First-principles data

1. cuprostibite (Cu2Sb), under uniaxial strain of -1.5% in the [110] direction: r2SCAN meta-GGA a-axis length 3.984 Å, c-axis length 6.078 Å, ρ 8.567 g/cm3, average distance from each atom to its closest neighbor 2.593 Å, shortest Cu–X distance (X in the first shell) 2.566 Å, longest Cu–neighbour distance in the first coordination sphere 2.855 Å [expt.: unstrained Cu2Sb (Cu2Sb type, P4/nmm): a = 3.99, c = 6.09 Å; unstrained Cu2Sb (P4/nmm): density 8.339 g/cm³]
2. CuAu3 in Pm-3m, on the lattice of LiAu3: WC computed Eg 0.00 eV [expt.: unstrained CuAu3 (ordered L1_2, Pm-3m): band gap 0 eV (metallic, no gap)]
3. orthorhombic AlGa2B3N6 in No. 38: PBEsol+D3(BJ) (remark: doubtful: it includes the strain energy of another functional's geometry) E_f -0.49 eV/atom
4. MgHfTiO5 in Amm2, -2.4% uniaxial strain along [001]: DFT (PBEsol) (remark: doubtful) electron effective mass m* 3.04 m₀
5. orthorhombic GaAgOS in No. 25, (010) biaxial strain, ε = -1.2%: PW91 electronic density of states near the Fermi level (within about 0.2 eV) 0.129 states/eV per atom, strain energy 2.343 meV atom⁻¹, average of the two in-plane principal stresses (tension taken as positive) -1.748 GPa
6. 1T-SnSe2 in P-3m1, -1.5% uniaxial strain along [1-100]: PBE+D3(BJ) minimum optical phonon frequency ω_min at the Γ point (imaginary modes negative) 122.2 cm-1
7. monoclinic yttrium scandium gallium nitride (YScGaN3) in No. 8, (001) biaxial strain, ε = +4.5%: PET-MAD-S 1.6+D3(BJ) (machine-learned potential) strain energy 48.55 meV atom⁻¹, average of the two in-plane principal stresses (tension taken as positive) 13.23 GPa
8. rhombohedral Sn2Si3C2Ge3 in No. 160: SevenNet-l3i5 (machine-learned potential) (remark: doubtful: it relaxed to a cell whose proportions differ from the given one's by over 8%) minimum optical phonon frequency ω_min at the Γ point (imaginary modes negative) 25.09 cm-1
9. tetragonal ordered Sn0.5Ge0.5 in No. 119, biaxially strained by +1% in the (110) plane, cell otherwise fixed: DFT (PBEsol) electronic density of states near the Fermi level (within about 0.2 eV) 0.467 states/eV per atom, mean magnitude of the group velocity on the Fermi surface 11.96 10⁵ m/s
10. Ba2ScTaO6 in P4/mmm, +1.5% uniaxial strain along [100]: rSCAN volume 14.1 Å^3/atom
11. cassiterite (SnO2), (110) biaxial strain, ε = -1.2%: DFT (PBE) lattice strain Δd/d0 of the (110) planes 0.434 %
12. rock-salt SnS in No. 225, (001) biaxial strain, ε = +1%: DFT (PBEsol) ρ 5.225 g/cm3, average distance from each atom to its closest neighbor 2.860 Å, shortest S–X distance (X in the first shell) 2.860 Å, longest S–neighbour distance in the first coordination sphere 2.894 Å, lattice strain Δd/d0 of the (001) planes -0.184 % [expt.: unstrained SnS (orthorhombic, Pnma): density 5.08 g/cm³]